Simulation summary

With r²SCAN, we obtain for ZnPb2SnTe4 (P2/m) (remark: without LO-TO splitting) a highest Γ-point phonon frequency of 120 cm^-1.
With HSE, we obtain for Sc4InAl (P-6m2, no. 187) (remark: without LO-TO splitting) a highest Γ-point phonon frequency of 282 cm^-1.
Calculations on MoSbF6 (R-3, no. 148) with PBEsol+U (remark: without LO-TO splitting) yield a highest Γ-point phonon frequency of 516 cm^-1.
With HSE, we obtain for RbPSSe2 (Immm, no. 71) (remark: without LO-TO splitting) a highest Γ-point phonon frequency of 532 cm^-1.